{"compound": "glassy Ge21Sn6Te38Se35", "method": "r2SCAN+rVV10", "remark": "a learned potential made the glass; this method failed its lab check; its conductivities tend to be low", "Allen–Feldman κ at 600 K [W/(m·K)]": 0.128}
{"compound": "glassy Si93H7 (ρ = 2.280 g/cm³)", "method": "r2SCAN+rVV10", "remark": "a learned potential made the glass", "elastic modulus (E) [GPa]": 111.418, "mean bond distance [Å]": 2.353, "formation energy [eV per atom]": 0.252, "pressure [GPa]": 0.635}
{"compound": "glassy 65HfO2·35ZrO2", "method": "r2SCAN with HSE06's shift", "remark": "a learned potential made the glass", "calculated Eg (Tauc) [eV]": 5.273, "RI at 633 nm": 2.120}
{"compound": "amorphous InGaZnO4", "system": "Pb on Ga's site, mean over sites, Fermi level at the valence band's top, against fcc Pb and α-Ga", "method": "r2SCAN", "remark": "the same calculation in HSE06 failed its lab check; a learned potential made the glass", "ΔEf (charge state +1) [eV]": 2.39, "ΔEf (charge state 0) [eV]": 3.61, "ΔEf (charge state -1) [eV]": 4.53}
{"compound": "glassy 80.2SiO2-19.8Li2O (mol%)", "method": "r2SCAN+rVV10", "remark": "a learned potential made the glass; this method failed its lab check; its conductivities tend to be low", "Allen–Feldman κ at 600 K [W/(m·K)]": 1.23}
{"compound": "amorphous Al45Si42La13 oxynitride with 33% N", "method": "a learned potential", "density (d) [g cm⁻³]": 3.459, "number density (ρN) [atoms/nm³]": 79.686, "mean coordination of the cations": 4.535}
{"compound": "glassy 86.4SiO2-13.6Na2O (mol%)", "method": "r2SCAN+rVV10", "remark": "a learned potential made the glass; the cells have voids; this method failed its lab check; its conductivities tend to be low", "Allen–Feldman (AF) thermal conductivity at T = 300 K [W/(m·K)]": 0.876, "thermal diffusivity κ/(ρc) at 300 K [mm²/s]": 0.486}
{"compound": "glassy 19.5Ga2O3-37.6SnO2-14.8In2O3-28.2ZnO (mol%)", "method": "r2SCAN+rVV10", "remark": "a learned potential made the glass; this method failed its lab check; its conductivities tend to be low", "Allen–Feldman (AF) thermal conductivity at T = 300 K [W/(m·K)]": 0.796, "thermal diffusivity κ/(ρc) at 300 K [mm²/s]": 0.313}